Calculated properties

| formula | space group | system | method | remark | result |
|---|---|---|---|---|---|
| non-crystalline In–Ga–Zn oxide with [In]:[Ga]:[Zn] = 1:3:6 | - | O atom (bonded to 2 Ga and 1 Zn at 1.82 to 2.02 Å), defect-free quenched configuration #8 | DFT-r2SCAN | such values missed their lab check; a learned potential made the glass | ¹⁷O quadrupolar coupling constant C_Q 5.78 MHz; electric-field-gradient (EFG) asymmetry η 0.55 |
| aqueous cleavage of the Ge-Ge bond of GeH2-Ge on an edge of a ten-atom cage cut from germanium and capped with H, as on a (100) face (a cluster model of germanium) by water | - | microsolvated by 3 additional waters, in pure water, direct adduct-free channel | LC-ωPBE-D3(BJ)/SMD//B3LYP-D4 | this method missed its lab check | ΔG(separated reactants → reactant complex) at 25 °C 14.3 kJ mol⁻¹; Gibbs free energy of Int-1 referenced to reactants at infinite separation, after bond cleavage with a new group on the center, T = 25 °C 171.8 kJ mol⁻¹; Gibbs energy of the 2nd intermediate with respect to the infinitely separated reactants at 25 °C (bond ruptured, new group attached to the centre) 163.5 kJ mol⁻¹; ΔG‡ for H transfer via TS3 measured from the separated reactants at 25 °C 159.4 kJ mol⁻¹; relative Gibbs energy of the post-reaction complex (25 °C, separated reactants as zero) 53.7 kJ mol⁻¹ |
| bare, unpassivated (001) surface of the C54 polymorph of TiSi$_{2}$ | - | C atom (bonded to 3 H and C; one of 8 alike) of intact adsorbed Ta(NtBu)(NEt2)3, surface coverage 0.64 nm⁻² | PBEsol ΔSCF on r2SCAN+rVV10 geometries | its lab check passed, but had no case like this; the thin slab distorts; the surface is metastable, as it has a lower form; partly dissociated, with a bond stretched by over 18%; at best metastable, as a reacted form is lower; a bond of the surface opens; the hole is probably overscreened in this small cell; a charge-transfer final state, so the main line may lie higher | binding energy of the C 1s photoemission line (zero at the Fermi level, calibrated using one measured line) 285.57 eV |
| sphalerite (ZnS) | - | Ge$_{S}$ center | DD-RSH-CAM | - | emission bandwidth at room temperature for electron capture by a center of charge +1 0.45 eV |
| Zn$_{2}$SnO$_{4}$ (P$_{4122}$), with 12.5% of Sn replaced by Si (1.5 × 10^21 cm^-3) | - | neutral dopants in a periodic supercell, undoped r2SCAN lattice parameters, without SOC | DFT-r2SCAN | not checked against measurements | free carriers per dopant in the host bands 0.00 |
| wurtzite AlN | P6$_{3}$mc | nearest-neighbor Sc$_{Al}$–Zr$_{Al}$ pair, charge -1, spin 1, about Cs symmetry, nucleus: Al with 4 N at 1.80 to 1.91 Å, 3.2 Å from the atom with the most spin, mean of 2 alike | DFT-HSE06 | the isotropic part lacks core polarization | ²⁷Al principal hyperfine constant A$_{ii}$ (smallest in magnitude) 10.1 MHz; aluminum-27 A-tensor principal value ranked second by magnitude 11.0 MHz; ²⁷Al principal hyperfine constant A$_{ii}$ (largest in magnitude) 12.7 MHz |
| reaction Co(tmeda)Cl2* → Co(tmeda)Cl* + Cl* on Si-terminated CoSi2(111) precovered with 2.7 N(CH3)2 per nm² | - | 1.49 nm² cell, tmeda: tetramethylethylenediamine | r2SCAN+rVV10//rev-vdW-DF2 | the same calculation in rev-vdW-DF2 missed its lab check on clean surfaces' barriers; only an estimate, as no saddle converged | transition-state energy relative to the gas-phase reactant -1.38 eV |
| initially bare monoclinic HfO2(-111), then modified (O replaced by 2 Br: 3.1 per nm²) | - | recoil ejection of HfBr2 from the surface, kick along the outward normal to the group HfBr2 as a whole with ligands that it shared with its neighbours, which has 4 Hf-O and 3 Br-Hf bonds to the surface and whose Hf lies 2.50 Å below the highest atom, 1.31 nm² cell at 0 K, one trajectory after a recoil of 30.62 eV, the departing fragment being the kicked atoms with any ligands that hung on them, less any that have broken away | r2SCAN molecular dynamics | - | normal kinetic energy of the departing fragment at 114 fs 6.82 eV; normal kinetic energy of the departing fragment at 137.74 fs 6.23 eV; normal kinetic energy of the departing fragment at 168.04 fs 4.77 eV; normal kinetic energy of the departing fragment at 197.65 fs 3.61 eV; normal kinetic energy of the departing fragment at 233.07 fs 3.09 eV; normal kinetic energy of the departing fragment at 271.27 fs 2.70 eV |
| polar o-HfO$_{2}$ with 18.8% of the cations replaced by Eu and 4.69% of the O sites left vacant as compensation | - | 0 GPa, Hf$_{26}$Eu$_{6}$O$_{61}$ quasirandom supercell, single configuration, single domain, 1-axis on the long axis, 3-axis on the polarization vector as defined from cubic fluorite | DFT-PBEsol | not checked against measurements; the polar phase is strongly distorted; a more distorted form of the stress-free polar phase is lower; functionals disagree widely | d33 piezoelectric coefficient -4.1 pm/V; effective thin-film piezoelectric constant d33,f, clamped in plane, along c -3.29 pm/V |
| Ga at the As site near the cation-terminated In$_{0.5}$Ga$_{0.5}$As(001) interface with Al$_{2}$O$_{3}$ on top | - | cation-terminated In$_{0.5}$Ga$_{0.5}$As(001)/Al$_{2}$O$_{3}$, lower face, interface 2, 0.7 Å inside the In$_{0.5}$Ga$_{0.5}$As, 2 Ga + 2 In site coordination | DFT-HSE06 | one site in one model; one charge is only metastable; includes a wider rearrangement of the stack; not converged with the cell's size; its depth differs with its charge; this method missed its lab check | trap energy E$_{T}$ − E$_{V}$ for the 0/-1 transition, with respect to the In$_{0.5}$Ga$_{0.5}$As valence band 1.07 eV; trap depth below the In$_{0.5}$Ga$_{0.5}$As conduction band edge, 0/-1 transition -0.55 eV; E(0/-1) − E$_{V}$, with E$_{V}$ of amorphous Al$_{2}$O$_{3}$ 3.00 eV; energy from the 0/-1 transition level up to the amorphous Al$_{2}$O$_{3}$ CBM 2.44 eV; trap energy E$_{T}$ − E$_{V}$ for the 0/-2 transition, with respect to the In$_{0.5}$Ga$_{0.5}$As valence band 0.91 eV; trap depth below the In$_{0.5}$Ga$_{0.5}$As conduction band edge, 0/-2 transition -0.39 eV |
| hafnon (HfSiO$_{4}$) | - | Be diffusing interstitially, path: the lowest for long-range travel along one line, charge +2 | DFT-HSE06 | not checked against measurements | E$_{mig}$ 0.36 eV; volume of migration, defined as +∂E$_{m}$/∂p 0.6 Å3; slope of migration energy vs. tensile biaxial strain in the (001) plane -30 meV/%; (∂E$_{m}$/∂ε)_min over orientations, uniaxial stress along [100], tension positive -19 meV/%; upper limit over orientations of the slope of hopping barrier versus tensile strain, uniaxial loading along [100] -10 meV/% |
| (101)-oriented α-cristobalite SiO$_{2}$ with a single-silanol surface concentration of 4.9 × 10¹⁴ cm⁻² | - | Br atom (bonded to Ga; accepting an H bond from O; one of 3 alike) of intact adsorbed GaBr3, surface coverage 0.61 nm⁻² | HSE06 ΔSCF on r2SCAN+rVV10 geometries | not checked against measurements | Br 3d5/2 XPS chemical shift referenced to the Br atom bonded to Ga in the free GaBr$_{3}$ molecule -1.16 eV |
| wurtzite GaN | P6$_{3}$mc | nearest-neighbor In$_{Ga}$–V$_{Ga}$ pair, μ$_{tot}$(q = -2) = 1 μB, μ$_{tot}$(q = -3) = 0 μB | HISS | such values missed their lab check | emission bandwidth at 0 K for electron capture by a center of charge -2 0.44 eV; full width at half maximum of the emission band at 0 K for hole capture at charge -3 0.42 eV |
| free-standing wurtzite (P6_3mc) ZnO(10$\bar{1}$0) slab with 6 cation layers | - | 2×1, no adsorbates, 1 In_Zn + 1 N_O / 34 Å², dopants in the outermost cation layer | r2SCAN+rVV10 | this method missed its lab check | segregation energy per In atom from the film center, negative if favored -0.521 eV per In |
| isolated Sn(ads) at step B (triangular microfacet) of Au(111) | - | - | transition-state theory on r2SCAN+rVV10 | this method missed its lab check on barriers; the prefactor is assumed, and may be tenfold off | interlayer mass-transport rate per path, exchange mechanism, downward, at 25 °C 7.8e+10 s⁻¹ |
| β-Si3N4(0001) with 6.0 F and 6.0 NH per nm² | - | ligand transfer F* + AlCl(CH3)2 → CH3* + AlFCl(CH3), which hands CH3 to a top Si atom (originally bonded to 3 N and 1 F), 1.50 nm² cell | rev-vdW-DF2//r2SCAN+rVV10 | not checked against measurements | pre-reaction adsorption energy, negative for a bound state -0.75 eV; ΔE$_{rxn}$ (separated reactants → separated products) -0.29 eV; reaction energy from the separated reactants to the adsorbed products, before desorption -0.67 eV; product desorption energy 0.38 eV |
| reaction Mo((CH3)3CN)2(N(CH3)2)2* + H* → Mo((CH3)3CN)2(N(CH3)2)* + HN(CH3)2* on Si-terminated tetragonal MoSi2(112) precovered with 4.8 H per nm² | - | simulation cell of 1.65 nm² in the surface plane | optB88-vdW//rev-vdW-DF2 | the same calculation in rev-vdW-DF2 missed its lab check on clean surfaces' barriers; the surface itself rearranges; the clean surface's cell may differ in width | ΔΔE_TS (covered − clean, each vs. gas phase) -0.05 eV |
| cubic Y2O3 | Ia-3 | vanadium (V, which isn't a vacancy) on Y's site, on the Y site with 6 O neighbours at a mean 2.28 Å, net spin 0 μB at charge +2 and 1 μB at charge +1 | HISS | the host also self-traps holes; such barriers missed their lab check, and real ones can be far lower | classical hole trapping barrier from configuration-coordinate potential energy curves, defect charge +1 before capture 0.09 eV; E$_{b}$ (Marcus), hole capture, q = +1 0.05 eV |
| H/W(110) at a coverage of 1.2 atoms/nm² | - | recoil ejection of H from the surface, outermost surface H, 3-fold coordinated to W, kicked straight out along the normal, lateral cell area 0.85 nm², 0 K | r2SCAN molecular dynamics | this method missed its lab check on differences between elements' cohesive energies; from the kinematics of one elastic head-on hit from behind, so not a sputtering threshold | minimum He ion energy needed to transfer the threshold recoil energy 4.96 eV; minimum Ne ion energy needed to transfer the threshold recoil energy 17.6 eV; minimum Ar ion energy needed to transfer the threshold recoil energy 33.2 eV; minimum Kr ion energy needed to transfer the threshold recoil energy 67.9 eV; minimum Xe ion energy needed to transfer the threshold recoil energy 105 eV; critical electron-beam energy for recoil ejection 1.47 keV |
| gas-phase abstraction Al(CH3CH(CH3)O)(CH3)2 + Cl → Al(CH3CH(CH3)O)(CH2)(CH3) + HCl | - | - | ωB97X-D3(BJ) | - | entropy of reaction at 298 K and 1 bar 18.5 J/(mol K); vibrational zero-point term in Δ$_{r}$H -15.2 kJ mol⁻¹ |
| excess carbon atom in a-Ti$_{35}$Si$_{22}$N$_{43}$ | - | one amorphous cell, bottleneck saddle of the minimum-barrier percolation path, Si 1.77 Å, Ti 1.94 Å, Ti 1.98 Å nearby, zero-point energy excluded | RPBE on rescaled r2SCAN geometries | not checked against measurements; a most stable site has a host atom moved to another place, and a lower one may have been missed; for H in metallic glasses such barriers are mostly above the measured ones; a learned potential made the glass | diffusion barrier 2.77 eV |
| (2×1)-reconstructed Si(100) surface with one Si–OH and one Si–H per dimer, all Si–OH on the same side of the row | - | C atom (in a molecule with no bond to the surface; bonded to H and 2 N; C-N 1.32 to 1.35 Å) of intact adsorbed 1,2,4-triazole, surface coverage 0.85 nm⁻² | r2SCAN ΔSCF on r2SCAN+rVV10 geometries | not checked against measurements; the surface is metastable, as it has a lower form | core-level C 1s binding-energy shift (relative to C bonded to H and 2 N in gaseous triazole, 1.32 and 1.36 Å from its heavy neighbours) -1.10 eV; initial-state part of the C 1s shift (relative to C bonded to H and 2 N in gaseous triazole, 1.32 and 1.36 Å from its heavy neighbours) 0.24 eV; final-state (screening) part of the C 1s shift (relative to C bonded to H and 2 N in gaseous triazole, 1.32 and 1.36 Å from its heavy neighbours) -1.34 eV |
| amorphous Si2N2O with 1.7 NH2, 3.4 OH and 3.4 NH per nm² | - | C atom (in CF2; bonded to 2 F, and to N and Si of the surface) of reacted CF2 (inserted into a surface Si-N bond), coverage 0.85 per nm² | PBEsol ΔSCF on r2SCAN+rVV10 geometries | not checked against measurements; one small patch, and a learned potential made the glass; the surface is metastable, as it has a lower form; other products may be lower | XPS chemical shift of C 1s vs. C bonded to 2 F in CF$_{2}$(g) -4.26 eV |
| non-crystalline In–Ga–Zn oxide with [In]:[Ga]:[Zn] = 3:1:1 | - | Zn atom (bonded to 4 O; 3.73 Å from the defect) at interstitial H (charge -1; as a hydroxyl; nearest metals Ga at 2.4 Å, Ga at 2.4 Å, In at 3.0 Å, In at 3.0 Å and Zn at 3.3 Å) | LAK on r2SCAN geometries | such values missed their lab check; a learned potential made the glass; metals trap two of the electrons, and in HSE06 such forms are almost never as stable as charge +1; includes a lasting rearrangement of the glass | C_Q (e²qQ/h) of ⁶⁷Zn -13.1 MHz |
| Zn diffusion along the coincidence interface of Cu(111) with bcc Ta(110) | - | heterointerface cell of 14:10 surface cells at 10.2°, Ta lattice strained to fit by 3.1% and -2.7% | DFT-r2SCAN | this method missed its lab check; an idealized interface | migration energy of the substitutional zinc–copper vacancy complex along [$\bar{1}$01] 1.21 eV; migration energy of the substitutional zinc–copper vacancy complex along [1$\bar{2}$1] 1.21 eV |
| corundum (Al$_{2}$O$_{3}$) | - | nearest-neighbor Zn$_{Al}$–H$_{i}$ pair, total spin moment of 0 μB in the 0 charge state and 1 μB in the -1 charge state, with a metastable structure in the -1 charge state | HISS | one charge is never the lowest (negative U); such values missed their lab check | Franck–Condon relaxation energy in charge state 0 after a vertical transition from charge state -1 5.05 eV |
| the reaction CNH2* → CNH* + H* on Al-terminated D023-ZrAl3(110) | - | - | harmonic transition-state theory on optB88-vdW//rev-vdW-DF2 | the same calculation in rev-vdW-DF2 missed its lab check on barriers | log10 of the forward rate coefficient in s⁻¹ at 200 °C 2.7; log10 of the forward rate coefficient in s⁻¹ at 300 °C 4.5; log10 of the forward rate coefficient in s⁻¹ at 400 °C 5.7; log10 of the reverse rate constant in s⁻¹ at 300 °C, per site at unit coverages 3.8 |
| reactant complex of the gas-phase oxidative addition Cu(acac) + SiH2Cl2 → Cu(SiH2Cl)(acac)Cl | - | singlet; acac: acetylacetonate | ωB97M-V//ωB97X-D3(BJ) | not checked against measurements | enthalpy at 298 K with respect to the infinitely separated reactants -67.1 kJ mol⁻¹ |
| Si on C's site near the interface of SiO2 on 4H-SiC(11-20) | - | 2.0 Å into the 4H-SiC from interface 1, at a site bonded to 4 Si | DFT-HSE06 | one site in one model | net spin magnetic moment in charge state +1 1 Bohr magnetons; nearest-neighbour distance of the Si atom (Si–C), q = +1 1.943 Å; IAO partial charge on Si (charge state +1) 0.26 e; largest atomic Hirshfeld spin population, on Si, charge state +1 0.17 Bohr magnetons |
| PtAl2 | Fm-3m | free-standing 2.29 nm thick (110) film, 11 atomic layers, 300 K, current along [001] | RPBE on rescaled r2SCAN geometries | not checked against measurements | width-normalized ballistic conductance at ΔE$_{F}$ = -0.2 eV 21.6 G₀/nm; width-normalized ballistic conductance at ΔE$_{F}$ = -0.1 eV 21.5 G₀/nm; width-normalized ballistic conductance at ΔE$_{F}$ = +0.1 eV 19.7 G₀/nm; width-normalized ballistic conductance at ΔE$_{F}$ = +0.2 eV 18.8 G₀/nm |
| gaseous Ir(PF3)4 | - | name: tetrakis(trifluorophosphine)iridium | binary-encounter-Bethe (BEB) theory on G0W0 levels//ωB97X-D3(BJ) | not checked against measurements | maximum total ionisation cross section by electron impact 29.3 Å²; position of the maximum in the electron ionisation cross-section 102 eV |
| clean Ru(0001) single-crystal surface | - | ordered monolayer of the alkyne C12H5F17 (R-C≡CH → RCC* + ½ H2, R = 1H,1H,2H,2H-perfluorodecyl), 2.65 molecules/nm², 1 per cell | r2SCAN+rVV10 on rev-vdW-DF2 geometries | this kind of calculation missed its lab check; such changes were mostly too negative | work function shift relative to the uncoated surface 0.42 eV |